First-principles data

formula; functional; valence band lineup (PbZrO₃ measured from LaSF) [eV]; conduction band lineup (PbZrO₃ measured from LaSF) [eV]
Pbam PbZrO3(001) on P4/nmm LaSF(001); r²SCAN+rVV10 with HSE06 band edges; -0.57; 0.61